DFT results

Within PBEsol, monoclinic KNa2Au3C6 (#12) is found to have a hole mass (harmonic mean over directions) of 0.753 m_e, a shear modulus (Hill average) of 21.91 GPa, a Young's modulus (Hill average) of 56.62 GPa, a highest zone-centre vibration of the computed cell of 1995 cm⁻¹, an energy of mixing from NaAuC2 and KAuC2 in the P4/mmm structure of 15.24 meV/atom and a Poisson's ratio (Hill average) of 0.292.
a (11-20)-oriented trigonal ordered Zr0.5Ti0.5As surface (#164) (9.2 Å thick layer) was studied in LDA (remark: doubtful: it includes the strain energy of another functional's geometry), where its surface energy equals 1.75 J/m².
Within SevenNet-0+D3(BJ) (machine-learned potential), a neutral F vacancy (site 2 of 6) in Ag3SbF12 (P-1) (32-atom cell, from the pure elements) is found to have a formation energy of 1.44 eV.
A slab cut parallel to the (100) plane of V5GaAl2 (thickness ≈ 9 Å, indexed as {110} in the underlying tetragonal cell, Zn substituted for the outermost Al) was studied in r2SCAN, where its density of states within about 0.2 eV of the Fermi level equals 0.801 states/eV per atom.